Calculated properties

hexagonal Hf6NiSb2 in P-62m / PBEsol+SOC / phonon energy at 50% accumulation of the 77 K electrical resistivity: 11 meV
orthorhombic Ba3Ge5 in Cmcm / r2SCAN / phonon energy at 50% accumulation of the 77 K electrical resistivity: 12 meV
YTiNi in P4/nmm / r2SCAN / phonon energy at 50% accumulation of the 77 K electrical resistivity: 12 meV
IrB in Cmcm / r2SCAN / phonon energy at 50% accumulation of the 77 K electrical resistivity: 10 meV
tetragonal La5AsTe4 in I4/mmm / r2SCAN / phonon energy at 50% accumulation of the 77 K electrical resistivity: 9.6 meV
TiOsP in P-62m / PBEsol+SOC / phonon energy at 50% accumulation of the 77 K electrical resistivity: 8.6 meV
Zr10Ga6C in P-31m / r2SCAN / phonon energy at 50% accumulation of the 77 K electrical resistivity: 12 meV
thiospinel CuIr2S4 in Fd-3m / r2SCAN / phonon energy at 50% accumulation of the 77 K electrical resistivity: 11 meV
tetragonal ScAu2 in I4/mmm / r2SCAN / phonon energy at 50% accumulation of the 77 K electrical resistivity: 9.4 meV
eta-TiNi3 in P6_3/mmc / r2SCAN / phonon energy at 50% accumulation of the 77 K electrical resistivity: 21 meV
monoclinic TaW in Cm / PBEsol+SOC / phonon energy at 50% accumulation of the 77 K electrical resistivity: 17 meV
orthorhombic Ti5P3 in Pnma / PBEsol / phonon energy at 50% accumulation of the 77 K electrical resistivity: 18 meV
Ca5Pd2 in C2/c / r2SCAN / phonon energy at 50% accumulation of the 77 K electrical resistivity: 7.9 meV
SrIr2Ge2 in I4/mmm / r2SCAN / phonon energy at 50% accumulation of the 77 K electrical resistivity: 11 meV
tetragonal Rh2ZnIn in P4/mmm / r2SCAN / phonon energy at 50% accumulation of the 77 K electrical resistivity: 14 meV
tetragonal Y2Ni3PdGe4 in P-4m2 / r2SCAN / phonon energy at 50% accumulation of the 77 K electrical resistivity: 13 meV
hexagonal ZrPtAl in P-62c / PBEsol+SOC / phonon energy at 50% accumulation of the 77 K electrical resistivity: 11 meV
cubic Ba3Ir4Sn4 in I-43m / PBEsol+SOC / phonon energy at 50% accumulation of the 77 K electrical resistivity: 10 meV
ZrTiTe4 in P2/m / r2SCAN / phonon energy at 50% accumulation of the 77 K electrical resistivity: 11 meV
Rh6Sn5B2 in P-62m / PBEsol+SOC / phonon energy at 50% accumulation of the 77 K electrical resistivity: 14 meV
Ru2VGa in Fm-3m / r2SCAN / phonon energy at 50% accumulation of the 77 K electrical resistivity: 20 meV
tetragonal Ti3Se2 in I4/mmm / r2SCAN / phonon energy at 50% accumulation of the 77 K electrical resistivity: 17 meV
Sc3AlO in Cmcm / r2SCAN / phonon energy at 50% accumulation of the 77 K electrical resistivity: 20 meV
hexagonal MoCoP2 in P6_3/mmc / r2SCAN / phonon energy at 50% accumulation of the 77 K electrical resistivity: 15 meV
orthorhombic Sc2Pt in Pnma / PBEsol+SOC / phonon energy at 50% accumulation of the 77 K electrical resistivity: 8.9 meV
Ta2Se in P4/nmm / PBEsol+SOC / phonon energy at 50% accumulation of the 77 K electrical resistivity: 12 meV
tetragonal SrSnP in P4/nmm / r2SCAN / phonon energy at 50% accumulation of the 77 K electrical resistivity: 7.8 meV
trigonal Hf2S in P-3m1 / PBEsol+SOC / phonon energy at 50% accumulation of the 77 K electrical resistivity: 14 meV
rhombohedral Ti2CN in R-3m / r2SCAN / phonon energy at 50% accumulation of the 77 K electrical resistivity: 27 meV
Ti6Sn2As in P-62m / r2SCAN / phonon energy at 50% accumulation of the 77 K electrical resistivity: 13 meV
CuIn2 in Fm-3m / r2SCAN / phonon energy at 50% accumulation of the 77 K electrical resistivity: 12 meV
hexagonal Zr3RhIrIn3 in P-6 / PBEsol+SOC / phonon energy at 50% accumulation of the 77 K electrical resistivity: 12 meV